C7H8Br3N (space group P21/c) | HSE06 | calculated least direct gap 3.45 eV | calculated band gap with spin-orbit coupling 3.29 eV
monoclinic Be2LiNa3F8 (space group P2_1/c) | HSE06 | calculated least direct gap 9.59 eV | calculated band gap with spin-orbit coupling 9.58 eV
tetragonal Cu3SmBa2O6 (space group P4/mmm) | HSE06 (remark: 4f levels left out) | calculated least direct gap 2.88 eV
Y2Zr2O7 (space group P21) | HSE06 | calculated least direct gap 5.86 eV | calculated band gap with spin-orbit coupling 5.79 eV
trigonal C6H18Cl2MnN18O4 (space group P3) | HSE06 | calculated least direct gap 5.28 eV
monoclinic Ag2SbPS4 (space group Cm) | r2SCAN | calculated least direct gap 1.48 eV | calculated band gap with spin-orbit coupling 1.36 eV
monoclinic CaCu3O13P3 (space group P2_1/m) | r2SCAN | calculated least direct gap 0.21 eV
monoclinic O2Zn2F6 (space group P2/c) | HSE06 | calculated least direct gap 0.47 eV